DFT results

Within LDA, Cr$_3$Sn (Pm$\bar{3}$n, cubic) is found to have a K$_0$ of 233 GPa.